According to DFT (PBEsol), ordered In0.5Ga0.5As0.75Sb0.25 (#156) (+0.5% isotropic strain within the (0001) plane) has a lowest optical phonon frequency at Γ (imaginary shown as negative) of 27.92 cm⁻¹.